DFT (r2SCAN) gives an O atom (neighbours Ga at 1.86 Å (which has 4 O), Ga at 1.92 Å (5 O), Zn at 2.20 Å (5 O), In at 2.22 Å (6 O)) in glassy InGaZnO₄ (defect-free, quenched sample 3) (remark: not checked against measurements; a learned potential made the glass) an initial-state oxygen 1s core-electron binding energy minus its mean value in the film without defects of 0.31 eV.

DFT (r2SCAN) gives an O atom (bonded to 4 In; 2.66 Å from the defect) at an O vacancy holding one H (charge +1; as H on metal; the missing O was bonded to 2 In and 2 Ga; nearest metals Ga at 2.1 Å, In at 2.2 Å, In at 2.2 Å, Ga at 2.4 Å and In at 3.5 Å) in amorphous In-Ga-Zn oxide (In:Ga:Zn = 3:2:1) (remark: not checked against measurements; a learned potential made the glass; without the cell's charged background, about 0.2 eV higher per unit of positive charge; with the core hole its sign may differ) an initial-state oxygen 1s core-electron binding energy minus its mean value in the film without defects of -0.25 eV and an initial-state oxygen 1s core-electron binding energy minus that of the same atom without the defect of 0.06 eV.

DFT (r2SCAN) predicts that an O atom (bonded to 1 In and 2 Ga; 2.91 Å from the defect) at an O vacancy holding one H (charge +1; as H on metal; the missing O was bonded to 4 Ga; nearest metals Ga at 1.8 Å, Ga at 2.0 Å, Ga at 2.2 Å, Ga at 2.2 Å and Ga at 3.3 Å) in amorphous In-Ga oxide (In:Ga = 1:2) (remark: not checked against measurements; a learned potential made the glass; without the cell's charged background, about 0.2 eV higher per unit of positive charge; with the core hole its sign may differ) has an initial-state oxygen 1s core-electron binding energy minus its mean value in the film without defects of -0.34 eV and an initial-state oxygen 1s core-electron binding energy minus that of the same atom without the defect of -0.17 eV.

DFT (r2SCAN) predicts that an O atom (bonded to 1 In, 1 Ga and 1 Zn; 3.81 Å from the defect) at interstitial H (charge -1; as a hydroxyl; nearest metals Zn at 2.4 Å, Zn at 2.5 Å, In at 2.7 Å, Zn at 2.9 Å and Zn at 3.3 Å) in amorphous In-Ga-Zn oxide (In:Ga:Zn = 5:1:6) (remark: not checked against measurements; a learned potential made the glass; it may ionize in a larger cell; metals trap two of the electrons, and in HSE06 such forms are almost never as stable as charge +1; without the cell's charged background, about 0.2 eV higher per unit of positive charge; with the core hole its sign may differ) has an initial-state oxygen 1s core-electron binding energy minus its mean value in the film without defects of -0.17 eV and an initial-state oxygen 1s core-electron binding energy minus that of the same atom without the defect of 0.17 eV.